DFT results

Within r2SCAN, Ca2Zn4InAl3 [P-4m2, tetragonal] is found to have a mean Bader charge on calcium atoms of 1.39 e, a mean Bader charge on zinc atoms of -1.04 e, a mean Bader charge on indium atoms of -0.34 e and a mean Bader charge on aluminum atoms of 0.57 e. ZnInBr3 [P1, triclinic] was studied in r²SCAN+rVV10 shifted to the HSE06 gap, where its principal refractive index at 589 nm (axis inclined 41° to c) equals 2.12, its principal refractive index at 589 nm (axis inclined 50° to c) equals 2.17 and its n (λ = 589 nm, E at 39° to a) equals 2.20.